Zr at the Ir/β-Si₃N₄ coincidence phase boundary, (111) plane of Ir against (0001) plane of β-Si₃N₄, solute on an Ir site 0.3 Å from the interface, one per 1.60 nm², 25:3 cell match, 30° rotation, Si₃N₄ strain 3.2% and 3.2% | r2SCAN meta-GGA (remark: not checked against measurements; an idealized interface, with no sites tried inside the Si3N4) | segregation energy from a substitutional site in bulk Ir (negative if bound): -1.64 eV
Pd at the (11-21)[1-100] symmetric tilt grain boundary in hcp Ru, substituting for Ru on the boundary plane, one solute atom per 0.84 nm² | r2SCAN meta-GGA (remark: this method missed its lab check) | segregation energy from a substitutional site in bulk Ru (negative if bound): -0.25 eV
lone Au adatom on W-terminated WC(0001) with nothing else adsorbed | r2SCAN+rVV10 (remark: this method missed its lab check on metal adatoms) | adsorption energy from the free atom (negative if bound): -4.153 eV
β-Si3N4 [P63/m], B on Si's site next to Si on N's site, on the N site with 3 Si neighbours at a mean 1.73 Å, net spin 0 μB at charge 0 and 1 μB at charge -1 | HISS (remark: the same atoms are lower as another defect; one charge is never the lowest (negative U); such values missed their lab check) | emission width at 0 K (hole capture at charge -1): 0.46 eV